* L21 GdPd2In: PBEsol average DOS within approximately ±0.4 eV of the Fermi level 0.594 states/eV per atom, spin polarization near EF -4.01 %, largest single-site spin moment (m_max) 6.995 Bohr magnetons